Within LAK, ordered Sc0.25In0.5Ga0.25N (Cmmm) is found to have an electron effective mass of 0.18 electron masses. SiI3At (Pmn21) was studied in mTASK, where its electron effective mass equals 2.32 electron masses.